Computed values

1. ScGeSe$_{3}$ (Cmc2$_{1}$), p-type transport: r2SCAN + SOC (remark: The undoped crystal's own electrons and holes change the coefficient by 10 μV/K or more up to 10²¹ per cm³ at 300 K, up to 10²¹ at 600 K and up to 10²¹ at 900 K, and the second set's often at heavier doping and lower temperature too. Those values, of which some even have their sign reversed, hang on the overlap, and on giving electrons and holes the same relaxation time. r2SCAN can close a real gap. HSE06 gives these bands no gap) Seebeck coefficient at 300 K and a carrier concentration of 1e+18 cm⁻³ 0 uV/K, Seebeck coefficient at 300 K and a carrier concentration of 1e+19 cm⁻³ 0 uV/K, Seebeck coefficient at 300 K and a carrier concentration of 1e+20 cm⁻³ 0 uV/K, Seebeck coefficient at 300 K and a carrier concentration of 1e+21 cm⁻³ 0 uV/K
2. SrZnO$_{2}$ (Pnma): r2SCAN phonon-induced slope of E$_{g}$(T) at 300 K without thermal expansion -0.54 meV/K, band gap ZPR at fixed lattice parameters -388 meV, constant-volume vibrational band-gap renormalisation at 300 K -473 meV